DFT results

Compound & Symmetry & System & Functional & Result \\
\hline
Ba2OTe & P4/nmm & point defect K_Ba & the study of a defect (r²SCAN, against HSE06's band edges, with one trapped carrier's self-interaction removed) & defect's formation energy in mid-gap, under the growth that favours it 0.40 eV \\
zinc-blende CdTe & F-43m & Sb on Te's site & the study of a defect (r²SCAN+rVV10, against HSE06's band edges, with one trapped carrier's self-interaction removed) & defect's formation energy in mid-gap, under the growth that favours it 0.65 eV \\
Cu2CdSiTe4 & I-4 & point defect H_i & the study of a defect (r²SCAN, against HSE06's band edges) & defect's formation energy in mid-gap, under the growth that favours it 1.56 eV \\
LuSbBr3 & P-3 & point defect Sn_Sb & the study of a defect (r²SCAN+rVV10, against HSE06's band edges) & defect's formation energy in mid-gap, under the growth that favours it 0.58 eV \\
LiAgAlBS4 & I-4 & point defect P_S & the study of a defect (r²SCAN, against HSE06's band edges) & defect's formation energy in mid-gap, under the growth that favours it 2.07 eV \\
Sr2PtTiO6 & P21/c & point defect Na_Sr & the study of a defect (r²SCAN, against HSE06's band edges, with one trapped carrier's self-interaction removed) & defect's formation energy in mid-gap, under the growth that favours it 0.88 eV \\
GaAl3O6 & Pna21 & point defect Au_i & the study of a defect (r²SCAN, against HSE06's band edges) & defect's formation energy in mid-gap, under the growth that favours it 6.96 eV; mid-gap cost of interstitial Au from its element 6.96 eV \\
KMg2HTe2 & P4/mmm & Sb on Te's site & the study of a defect (r²SCAN+rVV10, against HSE06's band edges, with one trapped carrier's self-interaction removed) & defect's formation energy in mid-gap, under the growth that favours it 0.87 eV \\
AlWO4F & C2/c & point defect H_i & the study of a defect (r²SCAN, against HSE06's band edges) & defect's formation energy in mid-gap, under the growth that favours it 0.58 eV \\
Cu4Ga3AlTe8 & P-4 & interstitial H & the study of a defect (r²SCAN+rVV10, against HSE06's band edges) & defect's formation energy in mid-gap, under the growth that favours it 1.70 eV \\
Cu2ZnSnO4 & P2/c & interstitial H & the study of a defect (r²SCAN, against HSE06's band edges) & defect's formation energy in mid-gap, under the growth that favours it 1.25 eV \\
LaBiSbI3 & P3 & interstitial H & the study of a defect (r²SCAN+rVV10, against HSE06's band edges) & defect's formation energy in mid-gap, under the growth that favours it 0.29 eV \\
Mg2In2SeS4 & P-3m1 & point defect H_i & the study of a defect (r²SCAN+rVV10, against HSE06's band edges) & defect's formation energy in mid-gap, under the growth that favours it 1.13 eV \\
NiAs-type MgS & P63/mmc & N on S's site & the study of a defect (r²SCAN, against HSE06's band edges) & defect's formation energy in mid-gap, under the growth that favours it 1.18 eV \\
AgCu3I4 & Pnma & point defect H_i & the study of a defect (r²SCAN, against HSE06's band edges) & defect's formation energy in mid-gap, under the growth that favours it 1.36 eV \\
AgScInO3(OH) & P21/m & Cd on In's site & the study of a defect (r²SCAN+rVV10, against HSE06's band edges) & defect's formation energy in mid-gap, under the growth that favours it -0.10 eV \\